| crystal | case | theory | remark | result |
|---|---|---|---|---|
| bare Rh(111) slab | surface Rh atom (bonded to 9 Rh, and to 2 C of the adsorbate; 0.2 Å above the adsorbate-free surface's top heavy atom; one of 2 alike) beside reacted RuCp2 (split into C5H5Ru (on Rh) and C5H5 (on Rh)), surface coverage 1.01 nm⁻² | r2SCAN+rVV10 | other products may be lower | min. Rh-Rh bond distance 2.61 Å; maximum Rh–Rh bond length 2.79 Å; minimum substrate–adsorbate bond length d(Rh–C) 2.17 Å; maximum bond length r_max(Rh–C_ads) 2.19 Å |
| adsorbed Mg monomer on ML 1T-ZrS2 | - | rev-vdW-DF2 | the same calculation in r2SCAN+rVV10 missed its lab check on metal adatoms | adsorption energy referenced to the isolated gas-phase atom (negative if bound) -1.801 eV |